In4SbBi3 (Pmma), +4.5% shear strain between [100] and [001] by WC -> σ_shear 0.623 GPa
CaCu₂O₂ (I4₁/amd), [110], [001] shear strain component = +1.5% by GGA-PBE (remark: doubtful) -> σ_shear 0.213 GPa
HfTi₃O₈ (P-4m2), [110], [001] shear strain component = +2.25% by MACE-MPA-0 (machine-learned potential) -> σ_shear 0.992 GPa
auricupride (AuCu₃), [110], [001] shear strain component = +2.25% by PBE+D3 (remark: doubtful) -> σ_shear 1.704 GPa
Sr₃HfTi₂O₉ (P4/mmm), [100], [001] shear strain component = +4.5% by MACE-MPA-0 (machine-learned potential) -> σ_shear 4.317 GPa
NaAgCuF₄ (Pc), [010], [001] shear strain component = +6.75% by LDA -> σ_shear 1.315 GPa